Simulation summary

r²SCAN gives Co6InGe (P4/mmm) a ρ_calc of 9.20 g/cc, an energy relative to competing phases of 115 meV atom⁻¹, an E_coh of 4.22 eV per atom and a DOS at the Fermi level of 0.53 per eV per atom. r²SCAN gives Sc4C2S (No. 166) a ρ_calc of 3.40 g/cc, an energy relative to competing phases of 9 meV atom⁻¹, an E_coh of 6.04 eV per atom and a DOS at the Fermi level of 0.23 per eV per atom. r²SCAN gives BaZnOS (Cmcm) a ρ_calc of 5.33 g/cc, an energy relative to competing phases of -22 meV atom⁻¹ and an E_coh of 4.38 eV per atom. r²SCAN predicts that Nb4B3C2 (No. 63) has a ρ_calc of 7.42 g/cc, an energy relative to competing phases of -2 meV atom⁻¹, an E_coh of 7.38 eV per atom and a DOS at the Fermi level of 0.18 per eV per atom. r2SCAN+rVV10 gives CaBa2P2 (No. 14) a ρ_calc of 3.78 g/cc, an energy relative to competing phases of 0 meV atom⁻¹ and an E_coh of 4.06 eV per atom. r²SCAN gives TiFe (Pm-3m) a ρ_calc of 6.79 g/cc, an energy relative to competing phases of -49 meV atom⁻¹, an E_coh of 4.90 eV per atom and a DOS at the Fermi level of 0.19 per eV per atom. When TiFe (Pm-3m) is measured, the density is 6.5 g/cm³ (298 K, as-cast). r²SCAN predicts that RhLa2 (No. 166) has a ρ_calc of 6.54 g/cc, an energy relative to competing phases of 15 meV atom⁻¹, an E_coh of 5.03 eV per atom and a DOS at the Fermi level of 0.91 per eV per atom. r²SCAN predicts that Nb2Ca2O7 (No. 227) has a ρ_calc of 4.42 g/cc, an energy relative to competing phases of 40 meV atom⁻¹ and an E_coh of 6.52 eV per atom. In the lab, Nb2Ca2O7 (P21) shows a density of 4.39 g/cm³. r²SCAN gives monoclinic CoGe a ρ_calc of 8.43 g/cc, an energy relative to competing phases of 58 meV atom⁻¹, an E_coh of 4.35 eV per atom and a DOS at the Fermi level of 0.48 per eV per atom. As measured, CoGe (C2/m) has a density of 8.24 g/cm³ (Ni3Sn4 type, pycnometric). r²SCAN predicts that TaTiSi (No. 70) has a ρ_calc of 9.02 g/cc, an energy relative to competing phases of -2 meV atom⁻¹, an E_coh of 6.45 eV per atom and a DOS at the Fermi level of 0.66 per eV per atom. r²SCAN gives MnSc3C3 (No. 63) a ρ_calc of 4.07 g/cc, an energy relative to competing phases of 25 meV atom⁻¹, an E_coh of 5.97 eV per atom and a DOS at the Fermi level of 0.56 per eV per atom. r²SCAN gives MgCN2 (No. 166) a ρ_calc of 2.46 g/cc, an energy relative to competing phases of -317 meV atom⁻¹ and an E_coh of 5.48 eV per atom. r2SCAN+rVV10 gives ThSiTe (No. 139) a ρ_calc of 8.08 g/cc, an energy relative to competing phases of 30 meV atom⁻¹, an E_coh of 5.58 eV per atom and a DOS at the Fermi level of 0.20 per eV per atom. When ThSiTe (tetragonal, P4/nmm) is measured, the density is 7.97 g/cm³ (powder, directly measured). r²SCAN gives Co3Mn2Si (No. 164) a ρ_calc of 7.87 g/cc, an energy relative to competing phases of 24 meV atom⁻¹, an E_coh of 4.57 eV per atom and a DOS at the Fermi level of 0.23 per eV per atom. r²SCAN gives ordered Cd0.2Zn0.8S (No. 156) a ρ_calc of 4.29 g/cc, an energy relative to competing phases of 23 meV atom⁻¹ and an E_coh of 3.08 eV per atom. r²SCAN gives TiMo (Pm-3m) a ρ_calc of 7.62 g/cc, an E_coh of 5.16 eV per atom and a DOS at the Fermi level of 1.814 per eV per atom. r2SCAN+rVV10 predicts that SrGeS3 (No. 14) has a ρ_calc of 3.45 g/cc, an energy relative to competing phases of -3 meV atom⁻¹ and an E_coh of 4.33 eV per atom. r²SCAN predicts that IrRh3 (No. 139) has a ρ_calc of 15.05 g/cc, an energy relative to competing phases of 3 meV atom⁻¹, an E_coh of 5.88 eV per atom and a DOS at the Fermi level of 1.10 per eV per atom. r²SCAN gives monoclinic NbAlO4 a ρ_calc of 4.33 g/cc, an energy relative to competing phases of -27 meV atom⁻¹ and an E_coh of 6.66 eV per atom. r²SCAN predicts that MoZnAl2 (I4/mmm) has a ρ_calc of 6.11 g/cc, an energy relative to competing phases of -20 meV atom⁻¹, an E_coh of 3.87 eV per atom and a DOS at the Fermi level of 0.07 per eV per atom. r²SCAN gives chalcopyrite BeSiAs2 a ρ_calc of 4.09 g/cc, an energy relative to competing phases of -116 meV atom⁻¹ and an E_coh of 3.84 eV per atom. r²SCAN predicts that GaFe3Zr2 (No. 194) has a ρ_calc of 7.65 g/cc, an energy relative to competing phases of 17 meV atom⁻¹, an E_coh of 5.03 eV per atom and a DOS at the Fermi level of 0.80 per eV per atom. GGA-PBEsol gives V5Se4 (No. 87) a ρ_calc of 6.87 g/cc, an energy relative to competing phases of -24 meV atom⁻¹ and a DOS at the Fermi level of 0.70 per eV per atom. r²SCAN predicts that Ti3C2 (P-3m1) (no spin) has a ρ_calc of 4.61 g/cc, an E_coh of 6.70 eV per atom and a DOS at the Fermi level of 0.589 per eV per atom.